Computed values

| Formula | Case | Theory | Remark | Lowest phonon scattering resonance frequency (sharp or broad) from phase-shift analysis [THz] |
|---|---|---|---|---|
| ZnO | interstitial Ni atom (Ni_i), +2 charge state with 2 unpaired e⁻ | PBEsol (partly with r2SCAN force constants) + T-matrix | not checked against measurements; the defect's scattering is probably a little low; a charged defect's resonance can depend on the cell's size; leaves out scattering by the defect's spin or reorientation | 2.2 |
| AlN | interstitial P atom (P_i), net charge -1 e | PBEsol (partly with r2SCAN force constants) + T-matrix | not checked against measurements; the defect's scattering is probably a little low; a charged defect's resonance can depend on the cell's size | 2.6 |